Computed values

Formula, Space group, Case, Method, Remark, Result
Al6P3AsSb2, "P3m1, no. 156", "aluminum-site mercury (site 4 of 6), site fraction 1/18", r2SCAN, "doubtful: the moment doesn't fit the electron count, so bands are partly filled on this k-mesh", total spin moment per cell 0.556 μ_B; max. atomic spin moment m_s 0.066 μ_B
barium manganese tetrafluoride, "Cmc21, no. 36", "manganese-site chromium, site fraction 1/4", PBEsol, not the ground state, total spin moment per cell 19 μ_B; max. atomic spin moment m_s 4.301 μ_B
Mn2MgP2O8F2, "P-1, no. 2", "phosphorus-site silicon, site fraction 1/4", r2SCAN, -, total spin moment per cell 1 μ_B; max. atomic spin moment m_s 3.410 μ_B
PdSe2O5, "C2/c, no. 15", "palladium-site copper, site fraction 1/4", r2SCAN+rVV10, -, total spin moment per cell 1 μ_B; max. atomic spin moment m_s 0.665 μ_B
V3MnGa2C2 (vanadium manganese gallium carbide), "P3m1, no. 156", "manganese-site chromium, site fraction 1/4", r2SCAN, doubtful, total spin moment per cell 11.69 μ_B
cadmium diiodide, "P-3m1, no. 164", "iodine-site selenium (site 2 of 5), site fraction 1/30", r2SCAN+D3(BJ), -, total spin moment per cell 1 μ_B; max. atomic spin moment m_s 0.565 μ_B
CrN, I4/mmm, "Mn substituting for Cr, 1 in 16", HSE06, -, total spin moment per cell 1 μ_B; max. atomic spin moment m_s 3.682 μ_B
triclinic hilgardite (Ca2H2B5O10Cl), "P1, no. 1", "neutral vacancy on the hydrogen sublattice (site 1 of 2), simulation box of 40 atoms", PBEsol+D3(BJ), -, total spin moment per cell 1 μ_B; max. atomic spin moment m_s 0.510 μ_B
Cs3RbCu2P2, Pm, "Si substituting for P (10-fold site), 1 in 8", r2SCAN, -, total spin moment per cell 1 μ_B; max. atomic spin moment m_s 0.182 μ_B
Li4SeO5, "C2/c, no. 15", "selenium-site vanadium, site fraction 1/4", PBEsol, -, total spin moment per cell 0.935 μ_B; max. atomic spin moment m_s 0.132 μ_B
Li4WO5, P-1, "Pb substituting for Li (site 2 of 5), 1 in 16", AM05, doubtful, total spin moment per cell 0.498 μ_B; max. atomic spin moment m_s 0.097 μ_B
BeCdSe2 (beryllium cadmium selenide), "Pna21, no. 33", "selenium-site bismuth (site 1 of 2), site fraction 1/16", MS-PBEl, -, total spin moment per cell 0.999 μ_B; max. atomic spin moment m_s 0.279 μ_B
AlGa4P4As, "I-4m2, no. 119", "neutral antisite aluminum on the arsenic sublattice, simulation box of 50 atoms", r2SCAN, -, total spin moment per cell 2 μ_B; max. atomic spin moment m_s 0.267 μ_B
NbCu3S2Te2, "Cmm2, no. 35", "neutral vacancy on the niobium sublattice, simulation box of 32 atoms", r2SCAN+D3(BJ), "doubtful: the moment doesn't fit the electron count, so bands are partly filled on this k-mesh", total spin moment per cell 1.148 μ_B; max. atomic spin moment m_s 0.164 μ_B
Ga2GeO5, "Pnnm, no. 58", "germanium-site vanadium, site fraction 1/4", r2SCAN+rVV10, -, total spin moment per cell 1 μ_B
MnRh2S4 (manganese rhodium sulfide), "I41/amd, no. 141", "rhodium-site aluminum, site fraction 1/8", r2SCAN, -, total spin moment per cell 0.000 μ_B; max. atomic spin moment m_s 4.199 μ_B
Ba4PBiO, "I4mm, no. 107", "neutral vacancy on the phosphorus sublattice, simulation box of 35 atoms", vdW-DF, doubtful, total spin moment per cell 0.000 μ_B; max. atomic spin moment m_s 0.000 μ_B
Ba2In2O5, Ima2, "Zn substituting for In (6-fold site), 1 in 8", optPBE-vdW, "doubtful: the moment doesn't fit the electron count, so bands are partly filled on this k-mesh", total spin moment per cell 0.667 μ_B; max. atomic spin moment m_s 0.085 μ_B
ZrBr2I2, "P-1, no. 2", "neutral copper interstitial, simulation box of 30 atoms", vdW-DF2, -, total spin moment per cell 0.999 μ_B; max. atomic spin moment m_s 0.296 μ_B
zirconium triselenide, "P21/m, no. 11", "selenium-site cobalt (site 2 of 3), site fraction 1/24", r2SCAN, "doubtful: the moment doesn't fit the electron count, so bands are partly filled on this k-mesh", total spin moment per cell 2 μ_B; max. atomic spin moment m_s 1.864 μ_B
RhAsS, "Pca21, no. 29", "rhodium-site nickel, site fraction 1/8", EV93, "doubtful: the moment doesn't fit the electron count, so bands are partly filled on this k-mesh", total spin moment per cell 0.746 μ_B; max. atomic spin moment m_s 0.339 μ_B
Sr2CrNbO6, C2/m, "neutral Sr vacancy, 30-atom cell", r2SCAN, not the ground state, total spin moment per cell 7 μ_B; max. atomic spin moment m_s 2.077 μ_B
MnS2O6F2, P-3, "neutral Cu interstitial, 33-atom cell", GAM, -, total spin moment per cell 14 μ_B; max. atomic spin moment m_s 4.609 μ_B
HfCl2Br2, "P2/c, no. 13", "hafnium-site lanthanum, site fraction 1/6", r2SCAN+D3(BJ), -, total spin moment per cell 1 μ_B; max. atomic spin moment m_s 0.442 μ_B
Cs2ZnSi (cesium zinc silicide), "Cmcm, no. 63", "neutral vacancy on the cesium sublattice, simulation box of 32 atoms", r2SCAN+D4, "doubtful: the moment doesn't fit the electron count, so bands are partly filled on this k-mesh", total spin moment per cell 0.839 μ_B; max. atomic spin moment m_s 0.068 μ_B
CuSr2O2Cl, "R-3m, no. 166", "chlorine-site sulfur, site fraction 1/4", PBEsol, -, total spin moment per cell 0.999 μ_B; max. atomic spin moment m_s 0.189 μ_B
iron trigallide, "P42/mnm, no. 136", "iron-site rhodium, site fraction 1/8", LDA, "doubtful: the moment doesn't fit the electron count, so bands are partly filled on this k-mesh", total spin moment per cell 0.794 μ_B; max. atomic spin moment m_s 0.287 μ_B
TiMnO4 (titanium manganese oxide), "P2/c, no. 13", "neutral antisite manganese on the titanium sublattice, simulation box of 24 atoms", PBEsol, not the ground state, total spin moment per cell 15 μ_B; max. atomic spin moment m_s 2.505 μ_B
potassium tantalum oxide, "C2/m, no. 12", "tantalum-site zirconium, site fraction 1/6", TASK, -, total spin moment per cell 1 μ_B; max. atomic spin moment m_s 0.496 μ_B
NbCl2I2, "Immm, no. 71", "neutral vacancy on the iodine sublattice (site 2 of 2), simulation box of 40 atoms", rVV10, -, total spin moment per cell 1 μ_B; max. atomic spin moment m_s 0.131 μ_B
wolframite-type scandium orthotantalate, -, "scandium-site silver, 25% Ag substitution", mBEEF, -, total spin moment per cell 2 μ_B; max. atomic spin moment m_s 0.807 μ_B
Mg3Cd5Te8, Pm, "Bi substituting for Te (site 4 of 8), 1 in 16", MS0, "doubtful: the moment doesn't fit the electron count, so bands are partly filled on this k-mesh", total spin moment per cell 0.778 μ_B; max. atomic spin moment m_s 0.208 μ_B